Computed values

compound; system; functional; remark; quadrupole coupling C_Q of ²H [MHz]; field-gradient asymmetry η
amorphous In-Ga oxide (In:Ga = 1:5); "H atom (neighbours Ga at 1.68 Å (which has 3 O), Ga at 1.68 Å (3 O); nearest O at 2.68 and 2.70 Å; H at 2.23 Å) at an O vacancy holding two H (charge 0; as two H on metals; the missing O was bonded to 3 Ga; nearest metals Ga at 1.9 Å, Ga at 2.0 Å, Ga at 2.1 Å, Ga at 3.7 Å and Ga at 3.9 Å)"; DFT (r2SCAN); "such values missed their lab check, which had only other elements; a learned potential made the glass"; 0.086; 0.25
amorphous In-Ga-Zn oxide (In:Ga:Zn = 1:4:1); "H atom (of a hydroxyl; nearest O at 0.970 and 2.38 Å; its O has Ga at 1.87 Å (which has 4 O), In at 2.37 Å (6 O)) at interstitial H (charge -1; as a hydroxyl; nearest metals Ga at 2.4 Å, In at 2.7 Å, Ga at 3.0 Å, Ga at 3.3 Å and Ga at 3.4 Å)"; LAK on r2SCAN geometries; "such values missed their lab check, which had only other elements; a learned potential made the glass; metals trap two of the electrons, and in HSE06 such forms are almost never as stable as charge +1; includes a lasting rearrangement of the glass"; 0.287; 0.07
In-Ga-O in the amorphous phase (In:Ga at. ratio 3:1); "H atom (neighbours In at 1.92 Å (which has 5 O), In at 2.07 Å (6 O); nearest O at 2.55 and 2.62 Å) at an O vacancy holding two H (charge +2; as one H on metal and a hydroxyl; the missing O was bonded to 3 In and 1 Ga; nearest metals In at 2.1 Å, Ga at 2.2 Å, In at 2.2 Å, In at 2.5 Å and In at 3.4 Å)"; HSE06 on r2SCAN geometries; "such values missed their lab check, which had only other elements; a learned potential made the glass"; 0.031; 0.71
amorphous Ga-Zn oxide (Ga:Zn = 1:1); "H atom (of a hydroxyl; nearest O at 0.976 and 2.13 Å; its O has Ga at 1.95 Å (which has 5 O), Zn at 2.07 Å (5 O)) at an O vacancy holding two H (charge +2; as one H on metal and a hydroxyl; the missing O was bonded to 2 Ga and 1 Zn; nearest metals Ga at 1.5 Å, Zn at 2.4 Å, Ga at 2.5 Å, Zn at 3.1 Å and Zn at 3.3 Å)"; LAK on r2SCAN geometries; "such values missed their lab check, which had only other elements; a learned potential made the glass"; 0.266; 0.07
amorphous In-Ga-Zn oxide (In:Ga:Zn = 5:1:3); "H atom (neighbours In at 1.79 Å (which has 4 O), In at 2.08 Å (5 O); nearest O at 2.77 and 2.84 Å) at an O vacancy holding two H (charge +2; as one H on metal and a hydroxyl; the missing O was bonded to 2 In, 1 Ga and 1 Zn; nearest metals In at 2.2 Å, Zn at 2.2 Å, In at 2.3 Å, Ga at 2.3 Å and In at 3.4 Å)"; DFT (r2SCAN); "such values missed their lab check, which had only other elements; a learned potential made the glass"; 0.062; 0.11
amorphous phase of In-Ga-Zn-O with 2:1:2 cation stoichiometry; "H atom (neighbours Zn at 1.63 Å (which has 3 O), In at 1.89 Å (4 O); nearest O at 2.81 and 2.86 Å) at interstitial H (charge -1; as H on metal; nearest metals Zn at 1.6 Å, In at 1.9 Å, Ga at 3.4 Å, Zn at 3.5 Å and Zn at 3.5 Å)"; HSE06 on r2SCAN geometries; "such values missed their lab check, which had only other elements; a learned potential made the glass; usually not the lowest form at this charge"; 0.071; 0.31
In-Zn-O in the amorphous phase (In:Zn at. ratio 1:2); "H atom (of a hydroxyl; nearest O at 0.962 and 2.61 Å; its O has Zn at 1.93 Å (which has 4 O), Zn at 2.00 Å (5 O)) at interstitial H (charge -1; as a hydroxyl; nearest metals Zn at 2.4 Å, Zn at 2.5 Å, In at 2.9 Å, Zn at 3.0 Å and In at 3.1 Å)"; HSE06 on r2SCAN geometries; "such values missed their lab check, which had only other elements; a learned potential made the glass; it may ionize in a larger cell; metals trap two of the electrons, and in HSE06 such forms are almost never as stable as charge +1; includes a lasting rearrangement of the glass"; 0.320; 0.02
amorphous phase of In-Ga-Zn-O with 1:2:1 cation stoichiometry; "H atom (of a hydroxyl; nearest O at 1.002 and 1.64 Å; its O has Ga at 1.84 Å (which has 4 O), In at 2.11 Å (6 O)) at an O vacancy holding two H (charge +2; as one H on metal and a hydroxyl; the missing O was bonded to 1 In, 1 Ga and 1 Zn; nearest metals Zn at 1.9 Å, Ga at 2.1 Å, In at 2.9 Å, Ga at 3.3 Å and Ga at 3.3 Å)"; LAK on r2SCAN geometries; "such values missed their lab check, which had only other elements; a learned potential made the glass"; 0.182; 0.14